GaAl2As3 (Imm2) by PBEsol (remark: doubtful) -> mean electron effective mass 0.32 electron masses
In2BN3 (P63mc) by LDA -> mean electron effective mass 0.09 electron masses
paraelectric lithium tantalate by PBEsol (remark: doubtful) -> mean electron effective mass 0.61 electron masses
bulk Janus 3R-MoSSe by PBE+D3(BJ) -> mean electron effective mass 0.59 electron masses
ordered In0.5Ga0.5S (I222) by PBE (remark: doubtful: the gap is so narrow that the bands may be inverted) -> mean electron effective mass 0.38 electron masses
rutile magnesium fluoride by PW91 -> mean electron effective mass 0.53 electron masses
ScGaO3 (R32) by LDA -> mean electron effective mass 0.43 electron masses
Mg2TiGeO6 (R3), at 15 GPa by r²SCAN -> mean electron effective mass 1.78 electron masses
KNbO3 (P4mm), -0.75% uniaxial strain along [110] by LDA (remark: doubtful) -> mean electron effective mass 0.40 electron masses
Cs5SeCl3 (P-62m) by PBE+D3(BJ) -> mean electron effective mass 0.52 electron masses
HfSi3O8 (C2/m) by PBEsol -> mean electron effective mass 0.85 electron masses
α-sodium metaaluminate (R-3m), -2.4% biaxial strain in the (0001) plane by GLLB-SC -> mean electron effective mass 0.46 electron masses
Y2TaNbO8 (C2), -0.75% biaxial strain in the (100) plane by PBEsol (remark: doubtful) -> mean electron effective mass 3.07 electron masses
lanthanum niobate (P-4m2) by PBE (remark: doubtful) -> mean electron effective mass 0.68 electron masses
Sr2LaNbO6 (Pmm2), -1.5% biaxial strain in the (001) plane by PBEsol -> mean electron effective mass 0.55 electron masses
Al4PAs2Sb (Pmm2), +3% biaxial strain in the (001) plane by LDA -> mean electron effective mass 0.27 electron masses
Sb4GaVO10 (Cm), -0.8% biaxial strain in the (001) plane by LDA (remark: doubtful) -> mean electron effective mass 3.07 electron masses
metatelluric acid (P212121), -2.25% biaxial strain in the (001) plane, other dimensions held by rev-vdW-DF2 -> mean electron effective mass 0.54 electron masses
NaAgCl2 (R-3m) by PBE+D3(BJ)+SOC -> mean electron effective mass 0.36 electron masses
BaFe2TiO6 (R3), +1% uniaxial strain along [0001] by PBEsol (remark: doubtful) -> mean electron effective mass 5.02 electron masses
tantala (Cmmm) by PBEsol (remark: doubtful) -> mean electron effective mass 0.41 electron masses
ordered Ba0.5Ca0.5TiO3 (Fm-3m), +1.5% biaxial strain in the (111) plane by r²SCAN (remark: doubtful: the result may have an error that comes from the set-up or the analysis) -> mean electron effective mass 0.63 electron masses
ZrTiI8 (P2) by LDA (remark: doubtful) -> mean electron effective mass 2.18 electron masses
ordered Sr0.5Ba0.5HfO3 (P4/mmm) by PBE -> mean electron effective mass 0.49 electron masses
CdPbTe2 (P-4m2) by PBE -> mean electron effective mass 0.25 electron masses
ordered Mg0.5Cd0.25Zn0.25O (Pm), +2.25% shear strain between [001] and [010] by r²SCAN -> mean electron effective mass 0.26 electron masses
LuHf2TaO8 (I-4) by SCAN -> mean electron effective mass 1.86 electron masses
ordered Na0.5Li0.5NbO3 (R3), -2% biaxial strain in the (11-20) plane by PBEsol -> mean electron effective mass 0.92 electron masses
ordered AlTe0.5Se0.5 (R3m) by LDA -> mean electron effective mass 0.33 electron masses
monoclinic ZrO2 (P21/c) by PBE -> mean electron effective mass 1.42 electron masses
Cd4Pb2S3Se3 (P3m1) by LDA (remark: doubtful) -> mean electron effective mass 0.26 electron masses
AlBN2 (R3m), +2% biaxial strain in the (0001) plane by PBEsol -> mean electron effective mass 0.42 electron masses